Calculated properties

formula; space group; system; method; remark; result; measured
Pt₂CuAl; #123; -; SCAN; -; N(E) within ~0.4 eV of E_F 0.210 states/eV per atom; -
Tl₄ZrTe₄; #12; I dopant on a Te site (ITe) (next to 4 Tl and 2 Zr), on 1 of 12 sublattice sites; SCAN+rVV10; -; "computed width of the largest electronic gap close to E_F 0.721 eV; computed HOMO-LUMO energy gap ΔE_HL 0.000 eV"; -
rhombohedral Bi; #166; substitutional Ge dopant (GeBi), on 1 of 32 sublattice sites; PBEsol; doubtful; ΔE_sub 0.56 eV; -
TaNb₂Si₆; #21; -; r²SCAN; -; N(E) within ~0.2 eV of E_F 0.343 states/eV per atom; -
Zn2Cu2Sn3SiP8; C2; -; WC; doubtful: it includes the strain energy of another functional's geometry; Zn₄Sn₃SiP₈–Cu₄Sn₃SiP₈ mixing energy (C2 endmembers as reference) 12.66 meV/atom; -
HfMoSi; #189; -; HSEsol; -; N(E) within ~0.2 eV of E_F 0.770 states/eV per atom; -
NaHf₂N₃; #164; -; HSE12s+SOC; -; "computed width of the largest electronic gap close to E_F 3.038 eV; computed HOMO-LUMO energy gap ΔE_HL 3.038 eV"; -
Sr₂Ga₃; #43; (100) slab, d_slab = 13.0 Å; HSE06; -; E_vac − E_F 2.52 eV; -
GeS₂; #137; I dopant on a S site (IS), on 1 of 16 sublattice sites; HSE06+D3(BJ); doubtful: it includes the strain energy of another functional's geometry; ΔE_sub 1.86 eV; -
Nb5Se4; I4/m; Br substituting for Se, 1 in 12; rev-vdW-DF2; -; N(E) within ~0.4 eV of E_F 0.586 states/eV per atom; -
Ta₃TiNb₁₀Pd₂; #47; -; PET-MAD-S 1.6 (machine-learned potential); -; heat of formation -0.05 eV/atom; -
Cs2AgCuBr5Cl; I4mm; -; PBEsol; -; heat of formation -1.09 eV/atom; -
NiPS; #14; (010) slab, d_slab = 5.5 Å; PBEsol; -; N(E) within ~0.2 eV of E_F 0.844 states/eV per atom; -
Zn₂STe; #160; -; HSE06@PBE; -; computed bandgap energy 1.11 eV; ZnS0.5Te0.5 (alloy): band gap = 2.36 eV
HgSe; #31; (110) slab, d_slab = 7.8 Å; sX-LDA; -; computed lowest direct band-gap energy E_dir 1.374 eV; bulk HgSe (F-43m): band gap = 0.0 eV (zero-gap material)
Hf2Au3; I4/mmm; (110) surface, 9.8 Å film; r²SCAN; -; N(E) within ~0.2 eV of E_F 0.501 states/eV per atom; -
LaAuZnAs₂; #156; (112̄0) slab, d_slab = 6.5 Å; r²SCAN+SOC; doubtful: it includes the strain energy of another functional's geometry; surface energy per unit area 0.73 J/m²; -
Mg₂Cd₃S₅; #166; Al dopant on a Cd site (AlCd) (site 2 of 2), on 1 of 9 sublattice sites; r²SCAN; -; "lattice constant a 3.781 Å; unit-cell parameter c 46.19 Å; mean dopant–neighbour distance over the 6 closest atoms 2.500 Å; volume change per atom -0.973 %"; -
TaNbVW; #216; -; PET-OMat-S (machine-learned potential); -; "Voigt–Reuss–Hill shear modulus 33.99 GPa; modulus of elasticity (Hill average) 96.38 GPa; c11 272.6 GPa; c12 157.1 GPa; c44 23.49 GPa; Poisson's ratio (Voigt–Reuss–Hill average) 0.418"; -
MgAg₂GeS₄; #82; (100) slab, d_slab = 11.3 Å; PBEsol; -; surface energy per unit area 0.60 J/m²; -
YIrSi₃; #107; -; HSE06; -; N(E) within ~0.2 eV of E_F 0.218 states/eV per atom; -
Ta4Al3; P6/mmm; W substituting for Ta (8-fold site), 1 in 16; PBEsol; -; N(E) within ~0.4 eV of E_F 0.750 states/eV per atom; -
Hf4Sb2AsP; P-3m1; (11-20) surface, 9.5 Å film; r²SCAN+D3(BJ)-ATM; doubtful: it includes the strain energy of another functional's geometry; surface energy per unit area 1.75 J/m²; -
In₄GaPSb₄; #8; neutral In vacancy defect (VIn) (site 1 of 4), simulation box of 30 atoms; r²SCAN+rVV10; -; "computed width of the largest electronic gap close to E_F 0.375 eV; computed HOMO-LUMO energy gap ΔE_HL 0.000 eV"; -
MgAl2Se3S; Cm; -; PBEsol; -; "relative permittivity ε_r (electronic contribution, averaged over directions) 5.480; n_avg (long-wavelength limit, mean over directions) 2.341"; -
BeZn₂STe₂; #186; (101̄0) slab, d_slab = 3.5 Å; HSE06; -; "average nearest-neighbor distance 2.296 Å; slab thickness d between the centres of the outermost atoms 2.679 Å; minimum distance between any two atoms 1.981 Å"; -
Ni3Ag3Sn2; R-3m; -; r²SCAN; -; "lattice constant a 4.348 Å; unit-cell parameter c 23.47 Å; calculated density 9.554 g cm⁻³; average nearest-neighbor distance 2.614 Å; minimum distance between any two atoms 2.511 Å"; -
Cs₂Zn₇CdP₂As₄; #42; -; WC; doubtful: it includes the strain energy of another functional's geometry; heat of formation -0.26 eV/atom; -
Ca2Ni4InSi3; P-4m2; neutral Ca vacancy, 30-atom cell, from the pure elements; r²SCAN; -; defect formation enthalpy ΔH_f 3.56 eV; -
CaCu₂Al; #166; (101̄0) slab, d_slab = 12.1 Å; HSE06; -; computed bandgap energy 0.00 eV; -
L21 MgNi₂Sb; -; -; PBEsol; -; N(E) within ~0.4 eV of E_F 0.449 states/eV per atom; -
IrNi₅Zn₄; #123; (101) slab, d_slab = 5.2 Å; LDA; -; computed bandgap energy 0.00 eV; -